Calculated properties

the reaction Mo(N(CH3)2)* + H* → Mo* + HN(CH3)2* on Si-terminated Mo3Si(110) was studied in RPBE//rev-vdW-DF2 (remark: the saddle is only one stage's, and another may be higher; DFT didn't follow the whole path), where its activation barrier with respect to the separately adsorbed reactants equals 1.41 eV.
Within r2SCAN, an O atom (bonded to 1 In, 1 Ga and 1 Zn; to 1 In and 2 Ga without the defect; 1.88 Å from the defect) at an O vacancy (charge +2; the missing O was bonded to 2 In, 1 Ga and 1 Zn; nearest metals Ga at 2.0 Å, In at 2.1 Å, In at 2.5 Å, Zn at 2.6 Å and Zn at 3.2 Å) in amorphous In-Ga-Zn oxide (In:Ga:Zn = 4:2:3) (remark: such values missed their lab check; a learned potential made the glass; the sign means little, as η is near 1) is found to have a NQCC C_Q for ¹⁷O of 4.04 MHz and a quadrupolar asymmetry parameter ηQ of 0.94.
Within ωB97M-V//ωB97X-D3(BJ), gaseous CH3CHFCH2 (remark: not checked against measurements) is found to have an AEA to a weakly bound anionic complex of fragments of 1.77 eV.
Within r2SCAN+rVV10, the band of the O-H stretch of hydrogen-bonded OH bonded to two Al and Hf (2 modes per cell) at the reacting site before the step O-H* + O-HfCl3* → (O)2HfCl2* + HCl (earlier: HfCl4 binds at O-H and loses Cl as HCl) on hydroxylated α-Al2O3(0001) surface with 15.3 bridging OH groups per nm² (1.4 nm² cell) (remark: not checked against measurements) is found to have an IIR per cell (E ⊥ surface) of 8.7 km/mol.
Within r2SCAN+rVV10, wurtzite-type ZnO with magnesium substituted on 58.3% of the cation sites (stress-free, one quasi-random Mg28Zn20O48 cell) is found to have an effective coordination number of Mg of 4.0, a mean interatomic distance from Mg to its bonded neighbors of 1.964 Å, an effective coordination number of Zn of 4.0, a mean interatomic distance from Zn to its bonded neighbors of 1.975 Å, an effective coordination number of O of 4.0 and a mean interatomic distance from O to its bonded neighbors of 1.968 Å.
an isolated neutral Al–Ar atom pair (lowest electronic state found, the interaction energy over the bare nuclei's repulsion) was studied in scalar-relativistic r2SCAN (remark: not checked against measurements), where its screening function at r = 0.4 Å equals 0.135, its screening function at r = 0.45 Å equals 0.110, its screening function at r = 0.5 Å equals 0.0907, its screening function at r = 0.6 Å equals 0.0634, its screening function at r = 0.7 Å equals 0.0467 and its screening function at r = 0.8 Å equals 0.0360.
Cl⁻ production by DEA to gas-phase TiCl(NH2) with Ti(NH2) as the neutral fragment was studied in ωB97M-V//ωB97X-D3(BJ) (remark: not checked against measurements), where its reaction threshold energy from thermochemistry at 0 K equals 1.50 eV.
Within DD-r2SCAN, interstitial H in monoclinic ZrO2 in P21/c (in its lowest form at each charge) (remark: not checked against measurements) is found to have a defect relaxation volume in charge state -1 at EF = E_VBM of 4.5 Å^3, a relaxation volume (charge state -1, electron reservoir at the CBM) of 4.2 Å^3, a strain derivative of the defect formation energy, dE_f/dε, for biaxial tension in the (001) plane, q = -1, EF at the VBM of -86 meV/% and a ∂E_form/∂ε for [100] uniaxial loading with free lateral relaxation, tensile strain positive, charge -1, Fermi energy at the VBM of -89 meV/%.